Calculated properties

We ran HSE on Br6K2RbSc in R3, No. 146 (remark: doubtful) and found that its hole mass (harmonic mean over directions) is 7.960 m_e. We ran GGA-PBEsol on K2Au2SeS in Pmc21 and found that its hole mass (harmonic mean over directions) is 2.198 m_e, its shear modulus (Hill average) is 4.27 GPa, its Young's modulus (Hill average) is 11.42 GPa, its highest zone-centre vibration of the computed cell is 335.8 cm⁻¹, its energy of mixing from KAuS and KAuSe in the Pnma structure is 1.715 meV/atom and its Poisson's ratio (Hill average) is 0.337. We ran LDA on KGaSnSeS3 in P1 (remark: doubtful) and found that its hole mass (harmonic mean over directions) is 1.061 m_e. We ran r2SCAN+D3(BJ)-ATM on Cl6KNaTe in P312, No. 149 (remark: doubtful) and found that its hole mass (harmonic mean over directions) is 2.740 m_e. When AlNaO2 in P63/mmc, No. 194 is calculated with SCAN (remark: doubtful), the hole mass (harmonic mean over directions) is 1.104 m_e. We ran mTASK on Hf2TiSnC4 in P3m1 and found that its hole mass (harmonic mean over directions) is 0.432 m_e. When Al2As2Cs2S in C2/m, No. 12 is calculated with TM, the hole mass (harmonic mean over directions) is 0.514 m_e. When Ba4Bi4InTl3 in Cm, No. 8 is calculated with r²SCAN, the hole mass (harmonic mean over directions) is 0.432 m_e. We ran LDA on ordered Cs0.5K0.5O in C2/c, No. 15 and found that its hole mass (harmonic mean over directions) is 3.495 m_e. We ran WC on RbNaCdTe2 in I-4m2 and found that its hole mass (harmonic mean over directions) is 0.289 m_e. When Ga2Al3As3Sb2 in Imm2 is calculated with GGA-PBEsol, the hole mass (harmonic mean over directions) is 0.140 m_e, the shear modulus (Hill average) is 35.10 GPa, the Young's modulus (Hill average) is 88.69 GPa, the Poisson's ratio (Hill average) is 0.263 and the Vickers hardness (empirical estimate) is 5.301 GPa. We ran AM05 on CoSiV in F-43m, No. 216 and found that its hole mass (harmonic mean over directions) is 0.674 m_e, its shear modulus (Hill average) is 115.1 GPa, its Young's modulus (Hill average) is 291.7 GPa, its elastic constant C11 is 353.2 GPa and its elastic constant C12 is 136.6 GPa. We ran r2SCAN+rVV10 on AcCuTeO6 in P312 (remark: doubtful) and found that its hole mass (harmonic mean over directions) is 4.921 m_e. When RbPtO6Br in P312 is calculated with TASK (remark: doubtful), the hole mass (harmonic mean over directions) is 5.369 m_e. When Al7As2P2Sb3 in R3m, No. 160 is calculated with TASK, the hole mass (harmonic mean over directions) is 0.325 m_e. We ran mBEEF on MgBeSe2 in Cm and found that its hole mass (harmonic mean over directions) is 0.561 m_e. When In4AlAs2Sb3 in Cm is calculated with r²SCAN (remark: doubtful: the gap is so narrow that the bands may be inverted), the hole mass (harmonic mean over directions) is 0.050 m_e. We ran r²SCAN on Li2MgN2Zn in R3m, No. 160 and found that its hole mass (harmonic mean over directions) is 0.525 m_e. When AsBrS in P63mc, No. 186 is calculated with PBEsol+D3(BJ), the hole mass (harmonic mean over directions) is 0.916 m_e. We ran GLLB-SC on MgS4SiTl2 in I-42m, No. 121 and found that its hole mass (harmonic mean over directions) is 0.818 m_e. When AuAlSe2 in R-3m is calculated with r²SCAN, the hole mass (harmonic mean over directions) is 0.507 m_e. We ran GGA-PBEsol on CsTe2Y in R3m, No. 160 (remark: doubtful) and found that its hole mass (harmonic mean over directions) is 0.381 m_e. When CsGaSe2 in C2/c, No. 15 is calculated with r²SCAN, the hole mass (harmonic mean over directions) is 1.540 m_e. When LuInSb2O8 in Cm is calculated with r²SCAN (remark: doubtful), the hole mass (harmonic mean over directions) is 7.099 m_e.